{"formula": "K₂Ni₃Te₄", "sg": "Fmmm, orthorhombic", "xc": "a learned potential, harmonic, on a structure that the potential relaxed and DFT didn't", "lowest Γ-point optical phonon frequency from a machine-learned potential (negative if imaginary) [cm^-1]": 63, "MLIP highest zone-center phonon frequency without the non-analytical correction [cm^-1]": 270, "phonon ω_min over cell-doubling q (ML potential, < 0 if imaginary) [cm^-1]": 18, "MLIP minimum phonon frequency ω_min (negative if imaginary, otherwise 0) [cm^-1]": 0, "maximum phonon frequency (machine-learning potential) [cm^-1]": 271, "⟨ω_ph⟩ (ML potential) [cm^-1]": 129}
{"formula": "Sc₃RuC₄", "sg": "Immm, orthorhombic", "xc": "a learned potential, harmonic, on a structure that the potential relaxed and DFT didn't", "lowest Γ-point optical phonon frequency from a machine-learned potential (negative if imaginary) [cm^-1]": 201, "MLIP highest zone-center phonon frequency without the non-analytical correction [cm^-1]": 1113, "phonon ω_min over cell-doubling q (ML potential, < 0 if imaginary) [cm^-1]": 17, "MLIP minimum phonon frequency ω_min (negative if imaginary, otherwise 0) [cm^-1]": 0, "maximum phonon frequency (machine-learning potential) [cm^-1]": 1113, "⟨ω_ph⟩ (ML potential) [cm^-1]": 418}
{"formula": "KPb₂SbTe₄", "sg": "Imma, orthorhombic", "xc": "a learned potential, harmonic, on a structure that the potential relaxed and DFT didn't", "lowest Γ-point optical phonon frequency from a machine-learned potential (negative if imaginary) [cm^-1]": -101, "MLIP highest zone-center phonon frequency without the non-analytical correction [cm^-1]": 178, "phonon ω_min over cell-doubling q (ML potential, < 0 if imaginary) [cm^-1]": -92, "MLIP minimum phonon frequency ω_min (negative if imaginary, otherwise 0) [cm^-1]": -101, "maximum phonon frequency (machine-learning potential) [cm^-1]": 180}
{"formula": "Sr₄Ti₅P₂O₉", "sg": "P4/mmm, tetragonal", "xc": "a learned potential, harmonic, on a structure that the potential relaxed and DFT didn't", "lowest Γ-point optical phonon frequency from a machine-learned potential (negative if imaginary) [cm^-1]": 69, "MLIP highest zone-center phonon frequency without the non-analytical correction [cm^-1]": 660, "phonon ω_min over cell-doubling q (ML potential, < 0 if imaginary) [cm^-1]": 40, "MLIP minimum phonon frequency ω_min (negative if imaginary, otherwise 0) [cm^-1]": 0, "maximum phonon frequency (machine-learning potential) [cm^-1]": 739, "⟨ω_ph⟩ (ML potential) [cm^-1]": 301}
{"formula": "Sc₄OSe₅", "sg": "C2/m, monoclinic", "case": "element: O", "xc": "a learned potential, harmonic, on a structure that the potential relaxed and DFT didn't", "lowest Γ-point optical phonon frequency from a machine-learned potential (negative if imaginary) [cm^-1]": 76, "MLIP highest zone-center phonon frequency without the non-analytical correction [cm^-1]": 803, "phonon ω_min over cell-doubling q (ML potential, < 0 if imaginary) [cm^-1]": 33, "MLIP minimum phonon frequency ω_min (negative if imaginary, otherwise 0) [cm^-1]": 0, "maximum phonon frequency (machine-learning potential) [cm^-1]": 887, "⟨ω_ph⟩ (ML potential) [cm^-1]": 194}
{"formula": "Na₂NiIrH₆", "sg": "Fm3̄m, cubic", "case": "element: H", "xc": "a learned potential, harmonic, on a structure that the potential relaxed and DFT didn't", "lowest Γ-point optical phonon frequency from a machine-learned potential (negative if imaginary) [cm^-1]": 187, "MLIP highest zone-center phonon frequency without the non-analytical correction [cm^-1]": 1898, "phonon ω_min over cell-doubling q (ML potential, < 0 if imaginary) [cm^-1]": 83, "MLIP minimum phonon frequency ω_min (negative if imaginary, otherwise 0) [cm^-1]": 0, "maximum phonon frequency (machine-learning potential) [cm^-1]": 1900, "⟨ω_ph⟩ (ML potential) [cm^-1]": 697}
{"formula": "Bi₄Re₂O₁₃", "sg": "P2₁, monoclinic", "xc": "a learned potential, harmonic, on a structure that the potential relaxed and DFT didn't", "lowest Γ-point optical phonon frequency from a machine-learned potential (negative if imaginary) [cm^-1]": 27, "MLIP highest zone-center phonon frequency without the non-analytical correction [cm^-1]": 981, "phonon ω_min over cell-doubling q (ML potential, < 0 if imaginary) [cm^-1]": 17, "MLIP minimum phonon frequency ω_min (negative if imaginary, otherwise 0) [cm^-1]": 0, "maximum phonon frequency (machine-learning potential) [cm^-1]": 981, "⟨ω_ph⟩ (ML potential) [cm^-1]": 335}
{"formula": "K₃NbSe₄", "sg": "I4̄3m, cubic", "case": "element: K", "xc": "a learned potential, harmonic, on a structure that the potential relaxed and DFT didn't", "lowest Γ-point optical phonon frequency from a machine-learned potential (negative if imaginary) [cm^-1]": 60, "MLIP highest zone-center phonon frequency without the non-analytical correction [cm^-1]": 306, "phonon ω_min over cell-doubling q (ML potential, < 0 if imaginary) [cm^-1]": -45, "MLIP minimum phonon frequency ω_min (negative if imaginary, otherwise 0) [cm^-1]": -45, "maximum phonon frequency (machine-learning potential) [cm^-1]": 326}
{"formula": "HfTa₂Ge₂", "sg": "P4/mbm, tetragonal", "case": "element: Ge", "xc": "a learned potential, harmonic, on a structure that the potential relaxed and DFT didn't", "lowest Γ-point optical phonon frequency from a machine-learned potential (negative if imaginary) [cm^-1]": 88, "MLIP highest zone-center phonon frequency without the non-analytical correction [cm^-1]": 275, "phonon ω_min over cell-doubling q (ML potential, < 0 if imaginary) [cm^-1]": 62, "MLIP minimum phonon frequency ω_min (negative if imaginary, otherwise 0) [cm^-1]": 0, "maximum phonon frequency (machine-learning potential) [cm^-1]": 278, "⟨ω_ph⟩ (ML potential) [cm^-1]": 166}
{"formula": "YNi₄B", "sg": "P6/mmm, hexagonal", "xc": "PET-MAD, harmonic, on a structure that the potential relaxed and DFT didn't", "lowest Γ-point optical phonon frequency from a machine-learned potential (negative if imaginary) [cm^-1]": 95, "MLIP highest zone-center phonon frequency without the non-analytical correction [cm^-1]": 623, "phonon ω_min over cell-doubling q (ML potential, < 0 if imaginary) [cm^-1]": 50, "MLIP minimum phonon frequency ω_min (negative if imaginary, otherwise 0) [cm^-1]": 0, "maximum phonon frequency (machine-learning potential) [cm^-1]": 623, "⟨ω_ph⟩ (ML potential) [cm^-1]": 242}
{"formula": "CaTiTaH₆", "sg": "I4mm, tetragonal", "case": "element: H", "xc": "PET-MAD, harmonic (on a structure that the potential relaxed and DFT didn't)", "lowest Γ-point optical phonon frequency from a machine-learned potential (negative if imaginary) [cm^-1]": 149, "MLIP highest zone-center phonon frequency without the non-analytical correction [cm^-1]": 1393, "phonon ω_min over cell-doubling q (ML potential, < 0 if imaginary) [cm^-1]": 63, "MLIP minimum phonon frequency ω_min (negative if imaginary, otherwise 0) [cm^-1]": 0, "maximum phonon frequency (machine-learning potential) [cm^-1]": 1393, "⟨ω_ph⟩ (ML potential) [cm^-1]": 850}
{"formula": "LiCuIn₂O₄", "sg": "P3̄m1, trigonal", "case": "element: Li", "xc": "a learned potential, harmonic, on a structure that the potential relaxed and DFT didn't", "lowest Γ-point optical phonon frequency from a machine-learned potential (negative if imaginary) [cm^-1]": 45, "MLIP highest zone-center phonon frequency without the non-analytical correction [cm^-1]": 720, "phonon ω_min over cell-doubling q (ML potential, < 0 if imaginary) [cm^-1]": 25, "MLIP minimum phonon frequency ω_min (negative if imaginary, otherwise 0) [cm^-1]": 0, "maximum phonon frequency (machine-learning potential) [cm^-1]": 754, "⟨ω_ph⟩ (ML potential) [cm^-1]": 315}
{"formula": "K2NaP", "sg": "Cmcm", "case": "element: Na", "xc": "PET-OMAD, harmonic (on a structure that the potential relaxed and DFT didn't)", "lowest Γ-point optical phonon frequency from a machine-learned potential (negative if imaginary) [cm^-1]": 67, "MLIP highest zone-center phonon frequency without the non-analytical correction [cm^-1]": 295, "phonon ω_min over cell-doubling q (ML potential, < 0 if imaginary) [cm^-1]": 31, "MLIP minimum phonon frequency ω_min (negative if imaginary, otherwise 0) [cm^-1]": 0, "maximum phonon frequency (machine-learning potential) [cm^-1]": 302, "⟨ω_ph⟩ (ML potential) [cm^-1]": 118}
{"formula": "ZrSeO3F2", "sg": "Pnma", "xc": "a learned potential, harmonic, on a structure that the potential relaxed and DFT didn't", "lowest Γ-point optical phonon frequency from a machine-learned potential (negative if imaginary) [cm^-1]": 40, "MLIP highest zone-center phonon frequency without the non-analytical correction [cm^-1]": 942, "phonon ω_min over cell-doubling q (ML potential, < 0 if imaginary) [cm^-1]": 21, "MLIP minimum phonon frequency ω_min (negative if imaginary, otherwise 0) [cm^-1]": 0, "maximum phonon frequency (machine-learning potential) [cm^-1]": 951, "⟨ω_ph⟩ (ML potential) [cm^-1]": 357}
{"formula": "selenious anhydride (SeO₂)", "sg": "P2₁2₁2₁, orthorhombic", "xc": "PET-MAD, harmonic (on a structure that the potential relaxed and DFT didn't)", "lowest Γ-point optical phonon frequency from a machine-learned potential (negative if imaginary) [cm^-1]": 43, "MLIP highest zone-center phonon frequency without the non-analytical correction [cm^-1]": 966, "phonon ω_min over cell-doubling q (ML potential, < 0 if imaginary) [cm^-1]": 31, "maximum phonon frequency (machine-learning potential) [cm^-1]": 987}
{"formula": "CaAl", "sg": "Pm-3m", "xc": "a learned potential, harmonic, on a structure that the potential relaxed and DFT didn't", "lowest Γ-point optical phonon frequency from a machine-learned potential (negative if imaginary) [cm^-1]": 235, "MLIP highest zone-center phonon frequency without the non-analytical correction [cm^-1]": 235, "phonon ω_min over cell-doubling q (ML potential, < 0 if imaginary) [cm^-1]": 44, "MLIP minimum phonon frequency ω_min (negative if imaginary, otherwise 0) [cm^-1]": 0, "maximum phonon frequency (machine-learning potential) [cm^-1]": 250, "⟨ω_ph⟩ (ML potential) [cm^-1]": 168}